* (0 1 0) Mo₂P₃As surface (Cm), 9.4 Å thick film: HSE06 workfunction 4.23 eV
* MgSc2Zn (P4mm), (110) surface, 4.4 Å film: HSE06 workfunction 3.23 eV
* Ir₃FeRu, (001) slab, film thickness ~10 Å, plane indexed on the ordered lattice: r2SCAN (remark: doubtful) workfunction 5.26 eV
* (11-20) CoIr₃ surface (P-6m2), 4.0 Å thick film: PBEsol workfunction 5.03 eV
* (11-20) SnAgNb₄C₂ surface (P-6m2), 4.8 Å thick film: r²SCAN+D3(BJ) workfunction 3.95 eV
* (1 0 0) In₃Sc₂ surface (P4/m), 10.6 Å thick film: r²SCAN+SOC workfunction 3.85 eV
* La3Bi2Se, (10-10) film, about 12 Å thick (on the ordered crystal's own axes), with Mo for the outermost Bi: PBEsol workfunction 3.06 eV
* PdYMg, (001) slab, thickness ≈ 13 Å, indices referred to the ordered cell, Lu substituted for the outermost Y: r2SCAN workfunction 3.27 eV
* YPt2Sn, (10-10) film, about 12 Å thick, with Au for the outermost Pt: r2SCAN workfunction 3.71 eV
* Hf₆Sb₂As, (10-10) slab, film thickness ~13 Å, plane indexed on the ordered lattice: MGGAC workfunction 4.16 eV
* GaIr₂Ta, (100) slab, ~8 Å slab cut parallel to {110} of the tetragonal parent structure, with Cd occupying the outermost Ga sites: r2SCAN workfunction 4.78 eV
* AlAg, (100) slab, thickness ≈ 9 Å, indexed as {110} in the underlying cubic cell, Ga substituted for the outermost Al: vdW-DF2 workfunction 4.58 eV
* (0 0 1) Si₃C surface (Cmcm), 8.3 Å thick film: MS-PBEl workfunction 4.61 eV
* (10-10) SnCdEu surface (P6₃mc), 8.5 Å thick film: r2SCAN workfunction 4.43 eV
* (1 0 0) Ir₂LaB₂C surface (I4/mmm), 7.7 Å thick film: PBEsol workfunction 4.26 eV
* VMoWSe₆ (Cm), 2D sheet, 1-layer-thick film: LDA workfunction 5.68 eV
* (11-20) BiIn₅Ag₂Ni₂ surface (P3m1), 6.8 Å thick film: r2SCAN workfunction 4.22 eV
* (1 0 0) AuPdSrSi₂ surface (I-4m2), 4.3 Å thick film: GAM (remark: doubtful) workfunction 3.58 eV
* Y3NiCu2Al3 (P-62m), (10-10) surface, 6.0 Å film: HSEsol workfunction 2.78 eV
* Fe5CoPt4 (Pmmm), (110) surface, 6.5 Å film: HSE06 (remark: doubtful: the run may have ended in a false, metastable or unconverged electronic or spin state) workfunction 4.74 eV
* (0 0 1) Sr₂O₅I surface (C2), 16.9 Å thick film: PBEsol workfunction 3.69 eV
* Pd2Ag7 (P-31m), (0001) surface, 20.8 Å film: HSE06 (remark: doubtful) workfunction 4.30 eV
* (1 1 0) WNb surface (P4/nmm), 11.2 Å thick film: r²SCAN+SOC workfunction 3.83 eV
* (1 0 1) Al₄NiY₂Si₂ surface (I4/mmm), 8.0 Å thick film: vdW-DF2 workfunction 4.21 eV
* ZrVGe (I4/mmm), (001) surface, 7.2 Å film: PBEsol+SOC workfunction 3.20 eV
* (1 0 0) Ag₂Pd₅ surface (C2/c), 12.3 Å thick film: HSE06 workfunction 4.95 eV
* (1 0 0) GaPdRuZr surface (I-4m2), 4.2 Å thick film: r2SCAN workfunction 3.90 eV
* Pt3AuZn4 (P4/mmm), (110) surface, 10.1 Å film: r²SCAN+SOC workfunction 4.79 eV
* (1 0 0) Ag₆Pd₂Mg surface (C2/m), 11.5 Å thick film: SOGGA workfunction 4.18 eV
* (1 1 1) Zn₂Pd₆B surface (Fm-3m), 9.1 Å thick film: WC workfunction 4.69 eV
* (1 1 0) Al₄NiRh₂Ru surface (P4mm), 8.4 Å thick film: r²SCAN+rVV10 workfunction 4.90 eV
* Nd2Cu2Cd (Cmmm), (110) surface, 4.0 Å film: PBEsol workfunction 2.59 eV